Computed values

crystal	symmetry	system	theory	remark	result
reorganized form of the bare monoclinic HfO<sub>2</sub> (001) facet after HF adsorption to a coverage of 2.8 nm⁻²	-	1.05 nm² surface cell	r²SCAN+rVV10	a rebuilt layer, which a real surface needn't reach	q_O from Bader analysis before modification, averaged over surface O that will bond to 1 added H -1.28 e; mean Bader charge of surface O bonded to 1 added H, after modification -1.29 e; average initial length of the O–Hf back bonds left unbroken by the modification, for surface O atoms that bond to 1 added H 1.969 Å; final mean length of surviving O–Hf back bonds at surface O coordinated by 1 added H 2.153 Å
Ru(Me-amd)(CO) adsorbed on Ru(0001) precovered with 9.8 O per nm²	-	1.02 nm² cell, Me-amd: N,N'-dimethylacetamidinate	rev-vdW-DF2	-	Bader charge on the adsorbate (net) 0.81 e; adsorption-induced work function change -1.73 eV; ω<sub>max</sub> of the adsorbate (harmonic) 3054 cm^-1
polar orthorhombic (Pca21) Hf0.5Zr0.5O2 with Y on 6.25% of the cation sites, Ti on 3.12% of the cation sites and compensating vacancies on 1.56% of the O sites	-	stress-free, one quasi-random Zr15Hf14Y2TiO63 cell, uniform polarization reversal with oxygen crossing the cation planes, through Pbcm	r²SCAN+rVV10	this method missed its lab check; real films switch at far lower fields	intrinsic switching field from the maximum slope of the energy path, forward 15.3 MV/cm; intrinsic switching field from the maximum slope of the energy path, backward 17.0 MV/cm
alpha-CaF<sub>2</sub>	-	Hf<sub>Ca</sub>	DD-RSH-CAM	a further charge may be stable	most positive thermodynamically stable charge state 2 e; lowest stable charge state q -3 e
reaction SiBr* + H* → HBr* + Si* on Si-terminated C49-TiSi2(021) (axes a < c < b)	-	-	RPBE//rev-vdW-DF2	not checked against measurements	reaction energy with each species adsorbed separately 1.43 eV
otherwise H-covered Ge(110)	-	reaction BH3(g) → BH2* + H* (dissociative adsorption) at two bonded surface atoms (bare Ge and bare Ge), 1.36 nm² cell	transition-state theory on RPBE//r²SCAN+rVV10	r2SCAN+rVV10 missed its lab check on barriers	log10(k/s⁻¹) from the start of the reaction path at 300 °C 9.4; log10(k/s⁻¹) from the start of the reaction path at 400 °C 9.8; log10(k/s⁻¹) from the start of the reaction path at 500 °C 10.1
β-phase Si<sub>3</sub>N<sub>4</sub>(0001) with mixed surface termination, 6.0 NH<sub>2</sub> plus 6.0 NH per nm²	-	etch step (*N)2(*NH)Si(NH2) + HF(g) + NH3(g) → (*N)(*NH)SiF(NH2) + *NH + NH3(g) (HF breaking the Si-N back bond (to *N), with NH3 as the proton's relay), 1.50 nm² surface cell	ωB97M-V//r²SCAN+rVV10 with a CCSD(T) cluster correction	not checked against measurements	total binding energy of the two co-adsorbed molecules before reaction (negative if bound) -1.02 eV
gas-phase reaction ReO3Cl → ReO3 + Cl	-	-	PBE0-D3(BJ)	-	Re-Cl bond length to the leaving ligand in the reactant 2.223 Å; total Wiberg-Mayer bond index to the leaving ligand 0.82; inverse compliance constant of the breaking bond 323 N/m; QTAIM charge of the leaving ligand in the reactant -0.43 e; electronic bond dissociation energy without fragment relaxation 429 kJ/mol
Si0.5Ge0.5(100)-(2×1), with one H on each dimer atom	-	band of the Ge-H stretch of GeH bonded to two Ge and Si (one mode per cell), 1.2 nm² cell	rev-vdW-DF2	one random arrangement of the alloy	⟨d⟩ of the stretching bonds 1.556 Å
gaseous Ru(EtCp)Et(CO)⁺	-	doublet, cation of: carbonyl(ethyl)(ethylcyclopentadienyl)ruthenium	ωB97X-D3(BJ)	-	zero-point energy 5.906 eV
hydrogenated amorphous silicon carbonitride (SiCN:H) with 21% H (modelled as Si46N32C26H28)	-	one Xe atom, at one cell's bottleneck, in a ring of 10 Si, 5 C and 5 N atoms, centred 1.66 Å from the nearest atom of the undisturbed glass, closest contact Xe to H 2.37 Å, at the transition state	r²SCAN+rVV10	the glass is a bond-switching model; counted from a lower form of the glass	atoms-in-molecules (AIM) charge on xenon 0.04 e; maximum displacement magnitude among the glass matrix atoms 1.73 Å; strain energy of the glass network 1.35 eV
TaSi2	P6222	randomly placed interstitial O atoms, 5.8 per 100 lattice sites	r²SCAN on PBEsol geometries	the interstitials may not be on their most stable site	N(E<sub>F</sub>) 0.30 states/(eV atom)
amorphous InGaZnO4 (cooled at 270 K/ps)	-	Ga atom (bonded to 4 O; 3.34 Å from the defect) at interstitial H (charge -1; as H on metal; nearest metals Zn at 1.6 Å, In at 1.8 Å, Zn at 3.0 Å, Ga at 3.2 Å and In at 3.3 Å)	r2SCAN meta-GGA	not checked against measurements; a learned potential made the glass; usually not the lowest form at this charge; includes a lasting rearrangement of the glass; without the cell's charged background, about 0.2 eV higher per unit of positive charge; with the core hole its sign may differ	initial-state Ga 1s core-level shift (CLS) from the mean Ga binding energy in the defect-free film -0.38 eV; initial-state Ga 1s core-level binding energy shift relative to the same atom in the defect-free structure -0.06 eV
HMe-amd adsorbed on Co/Si-terminated CoSi(100)	-	HMe-amd: N,N'-dimethylacetamidine	optB88-vdW//rev-vdW-DF2	the same calculation in rev-vdW-DF2 missed its lab check on binding energies	adsorption free energy in the harmonic approximation at 200 °C and 10 Pa -0.37 eV; adsorption free energy in the harmonic approximation at 300 °C and 10 Pa -0.06 eV; adsorption free energy in the harmonic approximation at 400 °C and 10 Pa 0.25 eV
reaction Al(CH3CH(CH2)CH3)I* → AlI* + CH3CH(CH2)CH3* on Al-terminated θ-CuAl2(001)	-	-	RPBE//rev-vdW-DF2	this method puts whole depositions too far uphill	reaction energy with each species adsorbed separately 0.23 eV
one Rh atom on a free-standing GaSe monolayer missing one Se atom from its upper face	-	-	HSE06+rVV10 on r²SCAN+rVV10 geometries	not checked against measurements; from below, a trap on the path costs more to leave; leaving the opening costs more	energy barrier for penetration through the sheet from above, measured from the landing site 2.08 eV; E<sub>b</sub>(bottom→top) through the sheet, referenced to the landing site 0.06 eV
HfZrO4	Pc	Au on Hf's site, polar orthorhombic phase, Hf and Zr in alternate (001) planes, charge -1, atom: Au with 4 O at 2.00 to 2.08 Å, part of the defect	r2SCAN meta-GGA	-	ground-state Bader charge of Au 1.17 e
hydroxylated β-Ga2O3(010), with 5.8 terminal OH and 5.8 bridging OH per nm²	-	reaction O-H* + AlMe2(OiPr) → O-AlMe(OiPr)* + CH4 (first ligand exchange), 1.37 nm² cell	r²SCAN+rVV10	-	R(H-C) in the transition-state geometry, new bond 1.34 Å; R(Al-O) in the transition-state geometry, new bond 2.86 Å; d(O–H) at the TS (bond cleaved) 1.31 Å; d(Al–C) at the TS (bond cleaved) 2.09 Å; lower-bound estimate of the transition structure's imaginary frequency 935 cm^-1
Re<sub>7</sub>B<sub>3</sub>	P6<sub>3</sub>mc	r2SCAN-relaxed structure	r²SCAN with spin–orbit coupling	-	a-axis ρ₀λ figure of merit in the constant-mean-free-path approximation 17.5 ×10⁻¹⁶ Ω m²; ρ₀λ product along c (constant mean free path approximation) 15.7 ×10⁻¹⁶ Ω m²; ρ×λ figure of merit (constant mean free path, from the isotropic average of the conductivity tensor) 16.9 ×10⁻¹⁶ Ω m²
a-SiO<sub>2</sub> with a surface OH coverage of 4.1 per nm²	-	reaction [CH3O3S]* + Mo(CO)6 → [CH3O3S]Mo(CO)5* + CO at a full inhibitor layer of methanesulfonic acid (bound by MeSO3H + OH* → CH3SO3* + H2O; 3.4 per nm²), 1.45 nm² supercell, gas pressure 10 Pa	transition-state theory on r²SCAN+rVV10	not checked against measurements; one patch of a glass that a learned potential made; the slab has a lower form; with estimated vibrations	log10 of the net rate per site in s⁻¹ at 150 °C, ignoring competing reactions -11.2; log10 of the net rate per site in s⁻¹ at 250 °C, ignoring competing reactions -9.0; log10 of the net rate per site in s⁻¹ at 350 °C, ignoring competing reactions -7.5
Si(100)-(2×1), with one H on each dimer atom, then modified (H replaced by Cl: 5.1 per nm²)	-	recoil ejection of SiCl from the surface, kick along the outward normal to the group SiCl as a whole, which has 3 Si-Si bonds to the surface and whose Si lies 1.93 Å below the highest atom, 1.18 nm² cell at 0 K, one trajectory after a recoil of 9.554 eV	r²SCAN molecular dynamics	-	m(SiCl) within the atomic spheres at t = 121.74 fs 0.00 Bohr magnetons; m(SiCl) within the atomic spheres at t = 161.34 fs 0.23 Bohr magnetons
CNH on Al-terminated RuAl(100)	-	-	rev-vdW-DF2	-	Bader charge on the adsorbate (net) -2.42 e; adsorption-induced work function shift Δφ for a surface area of 1.07 nm² per adsorbate 0.14 eV; ω<sub>max</sub> of the adsorbate (harmonic) 3306 cm^-1
amorphous In-Ga-Zn oxide (In:Ga:Zn = 1:3:2)	-	O atom (neighbours Ga at 1.86 Å (which has 5 O), Zn at 2.00 Å (5 O), In at 2.20 Å (6 O), Zn at 2.40 Å (4 O); 2.91 Å from the defect) at interstitial H (charge -1; as H on metal; nearest metals Zn at 1.6 Å, Ga at 2.2 Å, Zn at 2.7 Å, Ga at 2.9 Å and In at 3.0 Å)	r2SCAN meta-GGA	not checked against measurements; a learned potential made the glass; usually not the lowest form at this charge; without the cell's charged background, about 0.2 eV higher per unit of positive charge; with the core hole its sign may differ	initial-state O 1s core-level shift (CLS) from the mean O binding energy in the defect-free film 0.08 eV; initial-state O 1s core-level binding energy shift relative to the same atom in the defect-free structure -0.61 eV
F⁻ attack on a Si(OSiH<sub>3</sub>)<sub>2</sub>F-OSiH<sub>3</sub> cluster representing SiO<sub>2</sub> with Si–O bond rupture in aqueous medium	-	3 added explicit waters, c(etchant) = 1 mol/L, along the associative path	ωB97M-V/SMD//B3LYP-D4	this method missed its lab check; the change with temperature is unreliable	effective activation Gibbs energy at 80 °C (maximum rise above the lowest preceding minimum, reactants included) 91.6 kJ/mol; common logarithm of the transition-state theory (TST) rate per bond per second in 1 molar etchant at 80 °C -0.7